We ran DFT (PBEsol) on potassium azide (P4/mmm, No. 123) and found that its band gap temperature coefficient near 300 K at fixed lattice is -2.733 meV/K, its optical dielectric constant ε∞ (PBEsol) is 2.5, its ε0 (PBEsol) is 6.7 and its mean energy of the infrared-active phonon modes at the PBEsol level is 28 meV. Experimentally, KN3 (I4/mcm) has an electronic permittivity of 2.3 and a static permittivity of 6.9.

We ran DFT (PBEsol) on beryllium imide (P4/nmm, No. 129) and found that its band gap temperature coefficient near 300 K at fixed lattice is -0.180 meV/K, its optical dielectric constant ε∞ (PBEsol) is 3.4, its ε0 (PBEsol) is 5.5 and its mean energy of the infrared-active phonon modes at the PBEsol level is 121 meV.

We ran DFT (PBEsol) on PbFCl-type calcium hydride chloride and found that its band gap temperature coefficient near 300 K at fixed lattice is -0.973 meV/K, its optical dielectric constant ε∞ (PBEsol) is 4, its ε0 (PBEsol) is 10.6 and its mean energy of the infrared-active phonon modes at the PBEsol level is 49 meV.

When Br₂SSr₂ (P3̄m1, No. 164) is calculated with DFT (PBEsol), the band gap temperature coefficient near 300 K at fixed lattice is -0.722 meV/K, the optical dielectric constant ε∞ (PBEsol) is 3.6, the ε0 (PBEsol) is 7.2 and the mean energy of the infrared-active phonon modes at the PBEsol level is 28 meV.